crystal; case; functional; remark; E_seg vs. substitutional solute in bulk Cu (E_seg < 0: segregation favored) [eV]
Mn impurity at the fcc-Cu Σ13(320)[001] STGB; substituting on the most open Cu site, one solute atom per 0.69 nm²; r2SCAN meta-GGA; this method missed its lab check; -0.43